DFT results

We ran r2SCAN on trigonal TiTlCsF6 in P312, trigonal and found that its lowest optical phonon at the zone centre (negative if imaginary) is -46.23 cm⁻¹, its mean electronic relative permittivity is 2.268 and its long-wavelength refractive index (mean over directions) is 1.506.
When HfZnBi in I4/mmm is calculated with PBEsol, the lowest optical phonon at the zone centre (negative if imaginary) is 61.96 cm⁻¹.